| compound | symmetry | case | functional | result |
|---|---|---|---|---|
| LaNi4Ga | P-6m2 | - | phonons alone in PBEsol, at 300 K | electron mean free path at room temperature 5.9 nm |
| RbBiTeS | R3m | - | vdW-DF3-opt2 | formation enthalpy -0.73 eV atom⁻¹ |
| Hf4ZnSi | P4/mcc | - | LDA | magnetic moment 0.00 μB/atom |
| CaZrNI$_{3}$ | P2$_{1}$/c | - | r²SCAN+rVV10, averaged at 300 K | ⟨m$_{h}$*⟩ 1.72 m₀ |
| BiSeI | Pmmn | - | derived from perturbation theory for the dielectric response (r²SCAN) | birefringence in the layer plane 1.390 |
| silver niobate | R3c | - | r²SCAN | conduction-band density of states effective mass 5.78 m₀; minimum directional electron effective mass 0.97 m₀; maximum directional electron effective mass 1.57 m₀; energy of the next band above the CBM at the same k-point, relative to the CBM 0.00 eV; hole density-of-states effective mass 8.51 m₀; smallest principal effective mass of holes 2.37 m₀ |
| Sb$_{3}$O$_{5}$F$_{3}$ | P1 | - | r²SCAN+D4 | formation enthalpy -1.82 eV atom⁻¹ |
| Ba$_{4}$(O$_{2}$)Br$_{6}$ | P6$_{3}$mc | - | an optimally tuned hybrid (PBE-based) | tuned short-range Hartree–Fock exchange fraction 31.8 %; spread of the WF selected for tuning 1.88 Å² |
| Ge2TeSe | P63mc | - | an independent-particle absorption spectrum (r²SCAN, shifted to G0W0's gap) | α at λ = 1064 nm 8.94 per μm; optical birefringence at 1064 nm 1.506; index of refraction at 1064 nm 5.01; theoretical optical absorption edge minus bandgap 0.58 eV |
| uranyl metavanadate | C2/m | no spin | r²SCAN+rVV10 | formation enthalpy -2.74 eV atom⁻¹ |
| CsNaPtP2 | Cmcm | - | r²SCAN | ion-clamped dielectric constant 9.41 |
| HgInSbTe | R3m | temperature: 800 | PET-MAD | average linear CTE (300–800 K, MD with a universal MLIP) 8.5 ×10⁻⁶ K⁻¹; max-to-min spread Δα of the unit-cell axial expansivities between 300 and 800 K in MD simulations using a universal potential 3.1 ×10⁻⁶ K⁻¹ |